With revTPSS, we obtain for L12 SnPt₃ (uniaxial [111] strain of -2%) a density of states within about 0.2 eV of the Fermi level of 0.308 states/eV per atom, a mean Fermi velocity of 3.102 10⁵ m/s, an energy relative to the unstrained cell of 4.713 meV/atom and a uniaxial stress, positive in tension of -4.855 GPa. Calculations on PtLaAs (I4₁md, tetragonal) with hybrid DFT (HSE06) yield a density of states within about 0.2 eV of the Fermi level of 0.308 states/eV per atom, a shear modulus (Hill average) of 45.37 GPa, a Young's modulus (Hill average) of 120.4 GPa, an elastic constant C11 of 177.8 GPa, an elastic constant C12 of 73.33 GPa and an elastic constant C13 of 81.32 GPa. With rVV10, we obtain for VW₂S₅Te (P3m1, trigonal) a density of states within about 0.2 eV of the Fermi level of 0.230 states/eV per atom, a spin polarisation near the Fermi level of -65.15 % and a largest spin moment on one atom of 0.755 μB. With DFT (LDA), we obtain for AlNb₂ (I4/mmm, tetragonal) a density of states within about 0.2 eV of the Fermi level of 1.064 states/eV per atom and a mean Fermi velocity of 2.787 10⁵ m/s. Calculations on SnLa₄PTe₂ (P2/m, monoclinic) with AM05+U yield a density of states within about 0.2 eV of the Fermi level of 0.380 states/eV per atom. Calculations on Cu₂Fe₅Cr (I4/mmm, tetragonal) with DFT-PBEsol (remark: doubtful) yield a density of states within about 0.2 eV of the Fermi level of 0.930 states/eV per atom, a spin polarisation near the Fermi level of -38.83 %, a shear modulus (Hill average) of 102.0 GPa, a Young's modulus (Hill average) of 261.9 GPa, an elastic constant C11 of 281.2 GPa and an elastic constant C12 of 179.1 GPa. Calculations on IrRuMoO₆ (P3m1, trigonal) with DFT (r2SCAN) yield a density of states within about 0.2 eV of the Fermi level of 0.252 states/eV per atom, a spin polarisation near the Fermi level of 7.83 % and a largest spin moment on one atom of 1.739 μB. Calculations on InPt₂Sc₃ (P4/mmm, tetragonal) with DFT-PBEsol yield a density of states within about 0.2 eV of the Fermi level of 0.703 states/eV per atom.